Q: What does ωB97M-V/SMD//B3LYP-D4 with no outer waters give for [Hg(C2H3O2)(OH)(H2O)2] in aqueous solution (distorted seesaw, singlet, ligand bound by 1 carboxyl O; ligand, in any protonation state: acetate)?
A: The Wiberg bond index between Hg and the carboxyl O of the ligand is 0.33 and the Wiberg index for the mercury–hydroxide bond is 0.46.